formula; space group; case; functional; remark; result
Al₅P₃As₂; R3m, no. 160; Sn replacing As (Sn_As) (site 1 of 2), 1 of 8 replaced; DFT (r2SCAN); doubtful: the moment doesn't fit the electron count, so bands are partly filled on this k-mesh; "total magnetic moment per cell 0.556 Bohr magnetons; largest local spin magnetic moment μ_spin 0.081 Bohr magnetons"
SrCdF4; R-3m; (11-20) surface, 7.9 Å film; DFT (LDA); doubtful: it includes the strain energy of another functional's geometry; γ_surf 0.63 J/m^2